We ran RPBE//rev-vdW-DF2 on the elementary step Al(Me-amd)* → Al* + Me-amd* on the Cu(111) surface (Me-amd: N,N'-dimethylacetamidinate) (remark: this method puts whole depositions too far uphill) and found that its energy of reaction with all species adsorbed separately is 2.16 eV.
When AlCl2I* → AlClI* + Cl* on the Al-terminated NiAl(100) surface is calculated with optB88-vdW//rev-vdW-DF2 (remark: this method puts whole depositions too far uphill), the energy of reaction with all species adsorbed separately is -0.03 eV.
When the reaction C2H5* → CH3* + CH2* on Rh(100) is calculated with optB88-vdW//rev-vdW-DF2 (remark: not checked against measurements), the energy of reaction with all species adsorbed separately is 0.12 eV.
We ran RPBE//rev-vdW-DF2 on the reaction CH3OH* → CH2OH* + H* on Mo(110) precovered with 5.3 Cl per nm² (1.12 nm² cell) (remark: not checked against measurements; the layer rearranges into a higher form than its reference, and a lower one may exist) and found that its energy of reaction with all species adsorbed separately is 0.24 eV.
We ran rev-vdW-DF2//r²SCAN+rVV10 on the etch step *TiCl2 + *O + HF(g) + HF(g) → *TiCl2-F + *O-H + HF(g), where F is shared with Ti (HF splitting its H-F bond over TiCl2 and O, with a second HF as the proton's relay) on chlorinated rutile TiO2(110), with 2.6 terminal Cl and 2.6 bridging Cl per nm² (at a site where one Ti atom starts bonded to O at 1.83, O at 1.84, O at 1.96, O at 2.01, Cl at 2.47, Cl at 2.50 Å, 1.15 nm² cell) (remark: not checked against measurements; includes the strain of a crowded layer; other bonds change too; sensitive to the slab's thickness; the product isn't quite the equation's) and found that its ΔE (separated reactants → separated products) is -0.45 eV, its reaction energy to the adsorbed products, referenced to the separated reactants, excluding desorption is -1.34 eV and its desorption energy (E_des) of the gas-phase product is 0.89 eV.
We ran optB88-vdW//rev-vdW-DF2 on the reaction C2H6* → 2 CH3* on Al-terminated D023-ZrAl3(110) (remark: not checked against measurements) and found that its energy of reaction with all species adsorbed separately is -0.01 eV.
We ran r²SCAN+rVV10//rev-vdW-DF2 on cyclo[C(CH2CH3)(SiI3)CHCHCHCH]* + * → cyclo[C(CH2CH3)(SiI2)CHCHCHCH]* + I* on Ni/Si-terminated NiSi(010), Miller indices referred to axes with b < a < c (remark: not checked against measurements) and found that its energy of reaction with all species adsorbed separately is -2.17 eV.
When the CH3C(O)CHC(CH2)O* → CH3CCHC(CH2)O* + O* step on the (101) face of Al/Cu-terminated θ-CuAl2 is calculated with r²SCAN+rVV10//rev-vdW-DF2 (remark: not checked against measurements), the energy of reaction with all species adsorbed separately is -0.99 eV.
When the reaction Mo((CH3)3CN)(N(CH3)2)* → Mo((CH3)3CN)* + N(CH3)2* on Mo/Si-terminated tetragonal MoSi2(110) is calculated with r²SCAN+rVV10//rev-vdW-DF2 (remark: this method puts whole depositions too far uphill), the energy of reaction with all species adsorbed separately is 1.28 eV.
We ran r²SCAN+rVV10//rev-vdW-DF2 on breakdown of CH3CH(CH)NCHCNC(CH3)CH3 already adsorbed on Co/Si-terminated CoSi2(110) into CH3C(CH3)NCCHN* and CH3CHCH* (remark: not checked against measurements) and found that its energy of reaction with all species adsorbed separately is -0.42 eV.
We ran r²SCAN+rVV10//rev-vdW-DF2 on the reaction Ni(iPr-dad)2* + O* → Ni(CH3CH(CH3)NCHCHNC(CH3)CH3)(iPr-dad)* + OH* on Ni(111) (iPr-dad: 1,4-diisopropyl-1,4-diazabutadiene) (remark: this method puts whole depositions too far uphill; its magnetic state may differ from rev-vdW-DF2's; close to its periodic image, so may depend on the cell's size) and found that its energy of reaction with all species adsorbed separately is -0.96 eV.
We ran RPBE//rev-vdW-DF2 on the splitting of Mo(PF3)3* into Mo(PF3)2* and PF3* on the Mo5Si3(110) surface with silicon as the outermost layer (remark: this method puts whole depositions too far uphill) and found that its energy of reaction with all species adsorbed separately is 0.00 eV.
We ran rev-vdW-DF2//r²SCAN+rVV10 on the reaction O-H* + Al(acac)3 → O-Al(acac)2* + Hacac (first ligand exchange) on hydroxylated α-Al2O3(0001), with 15.3 bridging OH per nm² (1.37 nm² cell) (remark: not checked against measurements; other bonds change too) and found that its reaction energy with reactants and products at infinite separation is 0.06 eV, its ΔE_rxn from separated reactants to products still adsorbed on the surface is -0.40 eV and its desorption energy E_des of the gaseous product is 0.47 eV.
We ran optB88-vdW//rev-vdW-DF2 on the reaction SiHN(CH3)2* → N(CH3)2* + SiH* on Sc/Si-terminated ScSi(010) (axes c < a < b) (remark: not checked against measurements) and found that its energy of reaction with all species adsorbed separately is -0.46 eV.
We ran r²SCAN+rVV10//rev-vdW-DF2 on AlH3Cl* → AlH2Cl* + H* on Al/Ru-terminated RuAl(110) (remark: this method puts whole depositions too far uphill; the slab's lower magnetic state isn't used) and found that its energy of reaction with all species adsorbed separately is -1.14 eV.
When the reaction C2H5* + H* → C2H6(g) (recombinative desorption) at two bonded surface atoms (In-C2H5 and Sb-H) on otherwise bare InSb(110) (1.80 nm² cell) is calculated with r²SCAN+rVV10 (remark: not checked against measurements), the ΔE_rxn (separated products) is -0.70 eV, the ΔE(ads. products), pre-desorption reaction energy is -0.97 eV and the E_des of the gaseous product is 0.27 eV.
When the etch step (*Ge)(*Si)(*SiH)GeH + H(g) → (*Ge)(*SiH)GeH2 + *Si• (H• breaking the Ge-Si back bond, from the Ge side) on H-terminated Si0.5Ge0.5(100)-(2×1) with one H per dimer atom (at a site with one Ge that starts bonded to H at 1.54, Si at 2.40, Si at 2.46 and Ge at 2.44 Å, whose 2.40 Å bond breaks, 1.22 nm² cell) is calculated with HSE06-D3(BJ)//r²SCAN+rVV10 with a ωB97M-V cluster correction (remark: not checked against measurements; one random arrangement of the alloy), the reaction energy ΔE_r (product relative to isolated reactants) is -0.85 eV.
When the reaction TaCp(NH)* + H* → Ta(NH)* + CpH* on N-terminated ε-TaN(10-11) is calculated with r²SCAN+rVV10//rev-vdW-DF2 (remark: this method puts whole depositions too far uphill), the energy of reaction with all species adsorbed separately is 1.44 eV.
When the reaction cyclo[CH(SiI2)CHCHCHCH]* → cyclo[CH(SiI)CHCHCHCH]* + I* on Si/Ti-terminated C54-TiSi2(131) (axes a < b < c) is calculated with r²SCAN+rVV10//rev-vdW-DF2 (remark: not checked against measurements), the energy of reaction with all species adsorbed separately is -0.67 eV.
We ran r²SCAN+rVV10 on the reaction AlMe3 → AlMe2* + Me* (dissociative adsorption) on bare α-quartz SiO2(0001), closed by siloxane bridges (1.44 nm² cell) (remark: not checked against measurements; another bond may react more easily; may be largely strain) and found that its ΔE_rxn (separated reactants → product) is 1.50 eV.
When the reaction Al(C2H5)2(acac)* → Al(C2H5)(acac)* + C2H5* on Al-terminated Ni2Al3(10-11) (acac: acetylacetonate) is calculated with RPBE//rev-vdW-DF2 (remark: this method puts whole depositions too far uphill), the energy of reaction with all species adsorbed separately is -0.61 eV.
We ran optB88-vdW//rev-vdW-DF2 on the reaction Hf(CH3)2Cp2* + H* → Hf(CH3)2(Cp)* + CpH* on Hf/N-terminated HfN(100) (remark: this method puts whole depositions too far uphill; an adsorbed state has a lower form, perhaps behind a barrier) and found that its energy of reaction with all species adsorbed separately is -1.15 eV.
When the reaction F* + SiMe3* → SiMe3F (ligand's removal by a reducing agent's fragment; following SiMe3F → SiMe3* + F*; the grafted Si is bonded to three Co of the surface) on clean Co(0001) (0.84 nm² cell) is calculated with RPBE//r²SCAN+rVV10 (remark: not checked against measurements; its electronic state is in doubt), the ΔE(ads. products), pre-desorption reaction energy is -0.92 eV and the E_des of the gaseous product is -0.35 eV.
We ran RPBE//rev-vdW-DF2 on the elementary step SiH2I2* → SiH2I* + I* on the Si termination of NiSi2(111) at 7.8 nm⁻² Cl precoverage (1.15 nm² cell) (remark: not checked against measurements; the surface itself rearranges; the layer rearranges into a higher form than its reference, and a lower one may exist) and found that its energy of reaction with all species adsorbed separately is 3.34 eV.